DFT results

With ωB97M-V//ωB97X-D3(BJ), we obtain for the gas-phase dissociative ionization e⁻ + HfCp2Cl2 → HfCp2Cl⁺ + Cl + 2 e⁻ (remark: not checked against measurements) a thermochemical threshold at 0 K of 10.55 eV.